Calculated properties

formula, symmetry, theory, result
WCu6Al5, Cmmm, GGA-PBEsol, bulk elastic modulus 142 GPa
Cd4SnO5, "I4, tetragonal", r²SCAN, lattice constant a 7.397 Å; unit-cell parameter c 5.020 Å; theoretical density 7.840 g/cm3; average distance from each atom to its closest neighbor 2.238 Å